amorphous Ta3N5, reaction Ta-N + HBr → Ta-Br + H-N of one molecule with one Ta-N bond, at one 2.04 Å bond picked as typical, with the attacked Ta bonded to 5 N, and the leaving N to 4 Ta at angles of 97°, 98° and 140° to the bond, in the product / r2SCAN+rVV10 (remark: a learned potential made the glass; other bonds change too; the molecule splits at another bond first; the attacked bond doesn't fully break) / attacked-Ta Bader charge 2.49 e / q_Bader(leaving N) -1.57 e / Bader charge on the Br atom of the molecule -0.52 e / transferred-H Bader charge 0.40 e